Simulation summary

We ran HSE06 on r²SCAN geometries on an In atom (bonded to 5 O at 2.08 to 2.29 Å) in amorphous In-Ga-Zn oxide (In:Ga:Zn = 2:1:1) (defect-free, quenched sample 3) (remark: such values missed their lab check, which had only other elements; a learned potential made the glass) and found that its quadrupole coupling C_Q of ¹¹⁵In is -240 MHz.

We ran HSE06 ΔSCF on r²SCAN+rVV10 geometries on an N atom (in C8H25N4Sn; bonded to 2 C and Sn) of reacted Sn(NMe2)4 (turned into C8H25N4Sn (with H from the slab, on Hf and O)) on hydroxylated (-111) surface of monoclinic HfO$_{2}$ with 2.3 terminal and 2.3 bridging OH groups per nm² (adsorbed at a surface density of 0.76 × 10¹⁴ per cm²) (remark: not checked against measurements; other products may be lower) and found that its core-level N 1s binding-energy shift (relative to N bonded to 2 C and Sn in gaseous Sn(NMe2)4) is -0.21 eV.

When an F atom (bonded to W; F-W 1.87 Å) of intact adsorbed WF6 on clean (010)-oriented NiSi surface (Pnma convention, b shorter than a and c) (adsorbed at a surface density of 0.89 × 10¹⁴ per cm²) is calculated with PBEsol ΔSCF on r²SCAN+rVV10 geometries (remark: not checked against measurements; the thin slab distorts; the surface is metastable, as it has a lower form; partly dissociated, with a bond stretched by over 18%; at best metastable, as a reacted form is lower), the core-level F 1s binding-energy shift (relative to F bonded to W in gaseous WF6, after adding the adsorbate-free surface's work function) is -4.33 eV.

We ran LC-ωPBE-D3(BJ)/SMD//B3LYP-D4 on HF-mediated Si–O bond scission in the SiO$_{2}$ model cluster Si(OH)$_{3}$-OSiH$_{3}$ in water (6 extra explicit H2O, [etchant] = 1 M, associative pathway) (remark: this method missed its lab check) and found that its Gibbs energy barrier at 25 °C (largest rise from the reactants or any minimum reached first) is 63.4 kJ/mol and its log10 of the Eyring rate per bond in s⁻¹ (25 °C, 1 mol/L of etchant) is 1.7.

We ran rev-vdW-DF2 on solid Ga2(dmae)2(Me)4 (molecular crystal, space group Pna21, hypothetical packing copied from the In analogue) (remark: this method missed its lab check on differences between like compounds; melting and decomposition are ignored; this method overstates metal-organics' vapor pressures, on average over tenfold; this functional's sublimation energies depend on the pseudopotentials) and found that its log10 of the vapor pressure in Pa (25 °C) is -1.4, its log10 of the vapor pressure in Pa (50 °C) is 0.0, its log10 of the vapor pressure in Pa (100 °C) is 2.3, its log10 of the vapor pressure in Pa (150 °C) is 4.0 and its sublimation temperature at a vapor pressure of 1 Torr is 370 K.

When interstitial O near the interface of amorphous HfO2 on amorphous In3GaZn2O8 (0.9 Å into the amorphous HfO2 from interface 1, bonded to 2 Hf + 1 O at charge +1, bonded to 1 Hf + 1 In + 1 Zn at charge -2) is calculated with r2SCAN meta-GGA (remark: one site in one model; shallow levels aren't counted), the stable charge with the Fermi level at the VBM of amorphous In3GaZn2O8 is 1 e and the stable charge with the Fermi level at the CBM of amorphous In3GaZn2O8 is -2 e.

We ran RPBE + Boltzmann transport on γ-MoNi$_{3}$ (a < b setting) (remark: the same calculation in r2SCAN missed its lab check) and found that its phonon-limited resistivity at 673 K (along a) is 122 μΩ cm, its phonon-limited resistivity at 673 K (along b) is 26.5 μΩ cm, its phonon-limited resistivity at 673 K (along c) is 161 μΩ cm and its phonon-limited resistivity at 673 K (averaged over directions) is 57.5 μΩ cm.

We ran DD-PBE0 on oxygen vacancy (V_O) in amorphous indium gallium zinc oxide with In:Ga:Zn = 1:1:4 (averaged over samples, E$_{F}$ at the CBM, relative to ½O$_{2}$) (remark: a learned potential made the glass; not checked against measurements) and found that its lowest formation energy plus long-range migration barrier (charge +2) is 4.62 eV.

We ran ωB97M-V with measured sublimation enthalpies on Mo(PF3)6(g) + 6 (CH3)2NNH2(g) → Mo(s) + 12 HCN(g) + 6 PH3(g) + 18 HF(g) (remark: this method missed its lab check) and found that its reaction enthalpy at 298 K is 24.50 eV.

When anatase TiO2 with 2 Gd for Ti and 1 O vacancy in 8 formula units (lowest arrangement found, stress-free, space group P1, the ideal anatase cell's axes a ≤ b, single domain at 0 K and fixed strain) is calculated with DFT-LDA (remark: the same calculation in r2SCAN+rVV10 missed its lab check; the anatase cell is probably only metastable; the anatase cell is partly reconstructed), the permittivity between fields of ±1 MV/cm (along c) is 25.8, the polarization induced by 1 MV/cm (along c, in the stiffer sense) is 2.19 μC/cm², the energy density stored at 1 MV/cm (along c, in the stiffer sense) is 1.10 J/cm³, the polarization induced by 1 MV/cm (along c, in the softer sense) is 2.20 μC/cm² and the energy density stored at 1 MV/cm (along c, in the softer sense) is 1.10 J/cm³.

We ran RPBE//rev-vdW-DF2 on Ti(CH3)Cp adsorbed on Si-terminated C49-TiSi2(021) (axes a < c < b) (remark: the same calculation in rev-vdW-DF2 missed its lab check) and found that its formation energy (against Ti(s), CH4(g) and H2(g)) is 5.68 eV.

We ran r²SCAN-D4//ωB97X-D3(BJ) on the removal of one chlorine atom from an isolated SO$_{2}$Cl molecule to leave SO$_{2}$ (remark: not checked against measurements) and found that its bond dissociation energy at 0 K is 0.88 eV.

We ran r2SCAN meta-GGA on Au–Al vacancy pair in AuAl intermetallic [#11] (beta = 92°) (remark: not checked against measurements; a lower path may exist) and found that its migration volume (along b) is -2.9 Å³, its Vineyard attempt frequency (along b) is 54 THz and its magnitude of the saddle's imaginary frequency (along b) is 0.7 THz.

When a free-standing [100] NW (diameter 0.86 nm) of nickel disilicide [#225] (24-atom Ni$_{8}$Si$_{16}$ repeat unit) is calculated with RPBE on rescaled r²SCAN geometries (remark: this method missed its lab check on elements' work functions; run without spin, though it may be magnetic), the work function is 4.72 eV.

When the N dopant at the O site of amorphous In-Zn-O with cation ratio In:Zn = 5:1 (parent site O, CN = 3: Zn 1.93 Å, In 2.10 Å, In 2.14 Å, Fermi level: CBM, references: ½N$_{2}$, ½O$_{2}$) is calculated with HSE06 hybrid DFT (remark: a learned potential made the glass; not checked against measurements, and a related check on crystals missed; a single hole may be bound too weakly; one site in one model), the formation energy (charge 0) is 4.52 eV.

We ran HSE06-D3(BJ)//r²SCAN+rVV10 on the reaction SiH2* → SiH* + H* (decomposition of an adsorbed fragment; the group's H moves to a surface Si atom that is bonded to its site) bridging neighbouring atoms of two dimers in one row (Si and Si) on otherwise clean Si(001)-2×1, strained by +3.0% in its plane (2.51 nm² cell) (remark: not checked against measurements; a bare dimer is flat rather than buckled in some state; a structure isn't fully relaxed; its electronic state is in doubt; on this stretched face a flat dimer may be lower; the reference surface isn't in its lowest form) and found that its reaction energy (to the product, at the best site found) is -0.20 eV.

When F$_\text{O}$ in alpha-alumina [#167] (energetically preferred configuration in each charge state) is calculated with DD-r²SCAN (remark: not checked against measurements), the transition level above valence band (+1/-1) is 8.90 eV, the pressure coefficient of the transition level's height above the valence band (+1/-1) is 18 meV/GPa and the pressure coefficient of the transition level's depth below the conduction band (+1/-1) is 32 meV/GPa.

We ran r²SCAN+rVV10 on a 2-atom W cluster on TiN(111), with a full layer of O in the places of the next N, and H on one O in three (most stable structure that is 3D or stands on the surface) (remark: an idealized termination) and found that its shortest W-W distance within the cluster is 2.19 Å, its shortest distance to a surface O atom is 2.01 Å, its net Bader charge on the cluster is 0.85 e, its net Hirshfeld spin moment on the cluster is 1.7 μB and its adhesion energy against the free cluster frozen in this shape (positive if bound) is 2.35 eV.

When gaseous AlH3(py) (name: trihydrido(pyridine)aluminium) is calculated with ωB97M-V//ωB97X-D3(BJ), the change in the cation's energy on relaxing from the neutral's geometry is -1.09 eV and the change in the anion's energy on relaxing from the neutral's geometry is -0.30 eV.

When the gas-phase reaction Ru(iPr-amd)3 + H2O → Ru(OH)(iPr-amd)2 + HiPr-amd (iPr-amd: N,N'-diisopropylacetamidinato) is calculated with ωB97M-V//PBE0-D3(BJ) (remark: not checked against measurements; the saddle lies below the separated products; the barrier from the reactants' complex may be much higher), the activation enthalpy at 298 K (one step, from separated reactants) is 58.3 kJ/mol, the Gibbs energy of activation at 298 K and 1 bar (one step, from separated reactants) is 110 kJ/mol, the Gibbs energy of activation at 500 K and 1 bar (one step, from separated reactants) is 144 kJ/mol and the Gibbs energy of activation at 700 K and 1 bar (one step, from separated reactants) is 176 kJ/mol.

We ran r²SCAN with HSE06 band edges on Si$_\text{i}$ in zincblende cadmium sulfide [#216] (dopant-favourable growth limit, μ_Si − μ_Si(elemental) = 0 eV) (remark: a lower state may be missing; the guest may have taken a host atom's site; not checked against measurements) and found that its formation energy with Fermi level at valence band top (charge +2) is 0.01 eV and its formation energy with Fermi level in mid gap is 2.12 eV.

When the reaction Ru(C6H6)(chd)* → Ru(chd)* + C6H6* on Ru(0001) precovered with 7.5 O per nm² (1.59 nm² cell, chd: 1,3-cyclohexadiene) is calculated with r²SCAN+rVV10//rev-vdW-DF2 (remark: the same calculation in rev-vdW-DF2 missed its lab check on clean surfaces' barriers; any barrier to entering the layer is left out; DFT didn't follow the whole path; the saddle is mainly another motion than the bond's breaking), the energy of the transition state relative to the gas-phase reactant is -0.52 eV.

We ran rev-vdW-DF2 on the band of the symmetric N-H stretch of NH2 bonded to Al and Hf (one mode per cell) at the reacting site after the step N-H* + HfCl4 → N-HfCl3* + HCl on (10-10) face of AlN whose topmost Al atoms each carry one NH$_{2}$ and whose topmost N atoms each carry one H (computational cell 0.9 nm² in area) (remark: the product may have lower forms) and found that its mean length of the stretching bonds is 1.030 Å.

When the transition state of the gas-phase reaction Hf(CH3)2Cp2 + SiH(OSiH3)3 → Hf(Si(OSiH3)3)(CH3)Cp2 + CH4 (singlet path; second reactant: a molecular model of a hydride; surface modeled: silica) is calculated with ωB97X-D3(BJ), the magnitude of the imaginary frequency is 1031 cm-1, the Hf-H distance (additional bond between the two reactants) is 1.89 Å, the Hf-H Mayer bond order (additional bond between the two reactants) is 0.32, the C-Si distance (additional bond between the two reactants) is 2.74 Å, the C-Si Mayer bond order (additional bond between the two reactants) is 0.15 and the total Hirshfeld charge on the first reactant's atoms is 0.15 e.